Within GGA-PBEsol, cubic Ca<sub>3</sub>MgN (#221) is found to have a B<sub>0</sub> of 45 GPa.
Within vdW-DF-cx, Zr3Ta3Al2 (R32) is found to have a density of states within about 0.4 eV of the Fermi energy of 1.204 states/eV per atom.